First-principles data

- Co2FeAl in P4/mmm: r2SCAN bulk modulus 199 GPa
- CaTa2O4 in Cmcm: r2SCAN volume 11.9 Å³/atom
- Ni3ZnB2 in C2/m: r2SCAN density 7.93 g/cm³, energy above competing phases -14 meV/atom, cohesive energy 4.93 eV/atom, states at Fermi level 0.31 per eV per atom
- RbHTe2O6F2 (0 0 1) in P1: r2SCAN+rVV10 surface energy 0.33 J/m2
- Sr10Ca2Ga4Al10O32Te in I-4: r2SCAN density 3.76 g/cm³, energy above competing phases 19 meV/atom, cohesive energy 5.80 eV/atom
- ZnTeO4 (1 0 0) in P4/m: r2SCAN surface energy 0.26 J/m2
- TlBi4V5W4O32 in P1: r2SCAN+rVV10 shear modulus 47 GPa, Young's modulus 117 GPa
- Co2Ni3Be4Si2 (0 1 1) in Immm: r2SCAN surface energy 2.29 J/m2
- Zr11SnN16 in Pm: r2SCAN density 6.41 g/cm³, energy above competing phases 33 meV/atom, cohesive energy 6.71 eV/atom
- ThCo2Sn in Fm-3m: r2SCAN volume 18.5 Å³/atom
- Cu12Co2Te13 in P1: r2SCAN net magnetic moment 0.00 μB/atom
- CrTi5N6 in C2/m: r2SCAN density 5.53 g/cm³, energy above competing phases 26 meV/atom, cohesive energy 6.37 eV/atom, states at Fermi level 0.32 per eV per atom
- Ba4CoTa2NbO12 in R-3m: r2SCAN (remark: the magnetic order is undecided) largest atomic moment 2.19 μB, magnetisation 0.00 T
- Zr4ON3 (3 1 0) in Pm-3m: PBEsol surface energy 2.00 J/m2
- Pt4BeZn3 in P4/mmm: r2SCAN shear modulus 79 GPa, Young's modulus 210 GPa
- Pd2Sc2O7 in Fd-3m: r2SCAN bulk modulus 217 GPa
- BaCu2Ga (10-14) in R-3m: PBEsol work function 2.82 eV
- NiCu2Sn3 in P63/mcm: r2SCAN formation energy -0.07 eV/atom
- Cs3ReO5 in Cmcm: r2SCAN density 5.66 g/cm³, energy above competing phases -118 meV/atom, cohesive energy 4.62 eV/atom
- PrNi9Si2 in I41/amd: r2SCAN bulk modulus 184 GPa
- SrPbIn2Ge8N14 (01-12) in P3: r2SCAN (remark: may be polar) surface energy 1.70 J/m2
- RbMn6Ge2 in P4/mmm: r2SCAN mean surface energy of the equilibrium shape 0.62 J/m², share of the equilibrium shape on its main form of face 55 %, flatness of the equilibrium shape 2.99, elongation of the equilibrium shape 1, sphericity of the equilibrium shape 0.76, formation energy of a 5 nm particle 0.068 eV per atom
- TiTa3Si2 (0 0 1) in P21/m: r2SCAN surface energy 2.62 J/m2
- NaLaSe2 in R-3m: DD-r2SCANH with spin-orbit coupling calculated band gap 3.33 eV